crystal & symmetry & case & functional & remark & net spin on the atom (in its Voronoi cell) [electrons] \\
\hline
HfO2 & No. 29 & tantalum replacing hafnium (Ta_Hf), charge -1, spin 1, about C1 symmetry, nucleus: Hf with 7 O at 2.05 to 2.23 Å, 3.42 Å from the atom with the most spin, mean of 2 alike & DD-PBE0 on HSE06 geometries & the electron may be partly the host's own & 0.012 \\
4H-SiC & P63mc & Ta on Si's site, 4H polytype, charge -1, spin 1, on the quasi-cubic site of Si, about C3v symmetry, nucleus: Si with 4 C at 1.84 to 1.92 Å, 2.89 Å from the atom with the most spin, mean of 3 alike & DD-PBE0 on HSE06 geometries & - & 0.057 \\